We ran r2SCAN on AgP2 (P21/c) and found that its hole mass in the heaviest direction is 1.57 mₑ, its holes' distance to the next band at their edge is 1.23 eV, its electrons' least distance to the next band, among the states near their edge is 0.27 eV, its holes' least distance to the next band, among the states near their edge is 0.97 eV, its distance from the electrons' edge to the other spin's is 0.00 eV and its distance from the holes' edge to the other spin's is 0.00 eV.

We ran r2SCAN on Li4GeO4 (Cmcm) and found that its hole mass in the heaviest direction is 8.05 mₑ, its holes' distance to the next band at their edge is 0.03 eV, its electrons' least distance to the next band, among the states near their edge is 1.62 eV, its holes' least distance to the next band, among the states near their edge is 0.00 eV, its distance from the electrons' edge to the other spin's is 0.00 eV and its distance from the holes' edge to the other spin's is 0.00 eV.

We ran r2SCAN+rVV10 on Ga2Se3 (R3m) and found that its hole mass in the heaviest direction is 8.74 mₑ, its holes' distance to the next band at their edge is 0.51 eV, its electrons' least distance to the next band, among the states near their edge is 0.85 eV, its holes' least distance to the next band, among the states near their edge is 0.21 eV and its mean hole mass within the layers is 0.43 mₑ.

When Ba3Pb5S8 (R3m) is calculated with r2SCAN+rVV10, the hole mass in the heaviest direction is 0.28 mₑ, the holes' distance to the next band at their edge is 1.28 eV, the electrons' least distance to the next band, among the states near their edge is 0.13 eV, the holes' least distance to the next band, among the states near their edge is 1.01 eV, the distance from the electrons' edge to the other spin's is 0.00 eV and the distance from the holes' edge to the other spin's is 0.00 eV.